formula, case, theory, remark, initial-state O 1s binding energy relative to the average for oxygen in the defect-free film [eV], initial-state chemical shift of the O 1s XPS binding energy from the same atom's defect-free value [eV]
non-crystalline In–Ga–Zn oxide with [In]:[Ga]:[Zn] = 2:1:1, "O atom (bonded to 3 In and 1 Ga; 3.90 Å from the defect) at interstitial H (charge -1; as a hydroxyl; nearest metals Ga at 2.4 Å, In at 2.5 Å, Ga at 2.7 Å, Zn at 2.7 Å and In at 2.7 Å)", r²SCAN, "not checked against measurements; a learned potential made the glass; metals trap two of the electrons, and in HSE06 such forms are almost never as stable as charge +1; includes a lasting rearrangement of the glass; without the cell's charged background, about 0.2 eV higher per unit of positive charge; with the core hole its sign may differ", 0.72, -0.36